DFT results

tetragonal La₂AgAl₇ [P-4m2, tetragonal]
functional: DFT-r2SCAN
wavelength (dip in reflectance): 470 nm
reflectance (dip in reflectance): 57 %

tetragonal NiIr₄CuGa₂ [P4/mmm, tetragonal]
functional: DFT-r2SCAN
mean Bader basin volume (Ni): 9.4 Å³
mean Bader basin volume (Ir): 17.0 Å³
mean Bader basin volume (Cu): 9.5 Å³
mean Bader basin volume (Ga): 9.6 Å³

monoclinic ZrPd₅ [C2/m, monoclinic]
functional: DFT-r2SCAN
shear modulus: 66.4 GPa
Young's modulus: 178 GPa
Poisson ratio: 0.34
density: 11 g/cm³
hydrostatic bulk modulus: 181 GPa
universal anisotropy index: 0.76

trigonal ordered PbI₁.₇₅Br₀.₂₅ [P3m1, trigonal]
functional: r2SCAN+rVV10
formation energy: -0.77 eV/atom

tetragonal Ra₂NpS₆ [P4₂/nmc, tetragonal]
functional: r2SCAN+rVV10 shifted to the HSE06 gap
refractive index at long wavelengths: 2.41
electronic permittivity: 5.81
refractive index at 589 nm: 2.75
birefringence at long wavelengths: 0.122
birefringence at 589 nm: 0.257
onset of direct absorption at 1 per μm: 2.21 eV

tetragonal Y₂NiIn [P4/mmm, tetragonal]
functional: DFT-r2SCAN
nearest neighbours (Y–Ni): 2.93 Å
nearest neighbours (Y–In): 3.29 Å

monoclinic SnIrSe₄ [C2/m, monoclinic]
functional: r2SCAN+rVV10
states at Fermi level with spin-orbit coupling: 0.59 per eV per atom

La6NSe3S2 [C2/m]
functional: r2SCAN+rVV10
unscreened plasma energy of free electrons: 2.93 eV
least unscreened plasma energy over polarisations: 2.29 eV
lowest plasmon: 2.10 eV
width of clear window above plasmon: 0.00 eV
plasmonic quality −ε1/ε2 at 633 nm: 0.53
sunlight absorbed by an opaque piece: 49 %

monoclinic K₂TeI₆ [P2₁/c, monoclinic]
functional: r2SCAN shifted to the HSE06 gap + SOC
refractive index at long wavelengths: 2.55
electronic permittivity: 6.51
refractive index at 589 nm: 3.47
birefringence at long wavelengths: 0.026
birefringence at 589 nm: 0.124
onset of direct absorption at 1 per μm: 2.05 eV

tetragonal Fe₄Co₅ [I4/mmm, tetragonal]
functional: DFT-r2SCAN
log moment slope with log volume: 0.35
hydrostatic bulk modulus: 201 GPa

monoclinic Au₇Zn₂Al [C2/c, monoclinic]
functional: DFT-r2SCAN
states at Fermi level with spin-orbit coupling: 0.25 per eV per atom

YRh2In [P4/mmm]
functional: DFT-r2SCAN
reflectance (450 nm): 49 %
reflectance (550 nm): 58 %
reflectance (633 nm): 56 %
reflectance (650 nm): 56 %

orthorhombic RbCuPuS₃ [Cmcm, orthorhombic]
functional: r2SCAN+rVV10
electron mass (along a): 4.0 m_e
electron mass (along c): 6.5 m_e

hexagonal SrCu₃Ga₂ [P6/mmm, hexagonal]
functional: DFT-r2SCAN
electrons per atom (filled shells, Cu 3d): 9.7
band centre from the Fermi level (filled shells, Cu 3d): -3.31 eV
electrons per atom (filled shells, Ga 4s): 1.4
band centre from the Fermi level (filled shells, Ga 4s): -6.63 eV
electrons per atom (filled shells, Ga 4p): 2.7
band centre from the Fermi level (filled shells, Ga 4p): -3.20 eV

CoBr2·4H2O [P21/c]
functional: r2SCAN+U+rVV10
mean Bader charge (Co): 1.41 e
mean Bader charge (O): -1.23 e
mean Bader charge (H): 0.61 e
mean Bader charge (Br): -0.68 e

monoclinic La₄Ru₃ [C2/m, monoclinic]
functional: DFT-r2SCAN
plasma frequency: 2.00 eV
rms Fermi velocity: 2.66 ×10⁵ m/s
resistivity times mean free path: 35.7 ×10⁻¹⁶ Ω m²
lowest plasma frequency: 1.35 eV
highest plasma frequency: 2.32 eV
resistivity times mean free path along best axis: 26.7 ×10⁻¹⁶ Ω m²